First-principles data

According to PBEsol ΔSCF on r²SCAN+rVV10 geometries, a C atom (in C3H9O3Si; bonded to 3 H and O; one of 3 alike) of the adsorbed product of the step O-H* + SiPh(OMe)3 → O-Si(OMe)3* + C6H6 on α-cristobalite SiO2(101) surface with 4.9 single silanol groups per nm² (areal coverage of 0.61 per square nanometer) (remark: its lab check passed, but had no case like this; the product may have lower forms) has a BE(C 1s) relative to E_vac of the surface prior to adsorption (single-line experimental calibration) of 292.32 eV.